I4/mmm Rb$_2$HgO$_2$(001) on a P4mm BaTiO$_3$(100) substrate, fit 2 by r2SCAN+rVV10 => work of separation 0.341 J/m², shortest distance across 2.99 Å, interface dipole -1.47 eV